Simulation summary

Within r²SCAN, Y$_6$P$_3$TeSe$_2$ (C2/m) is found to have a bulk modulus B of 82 GPa.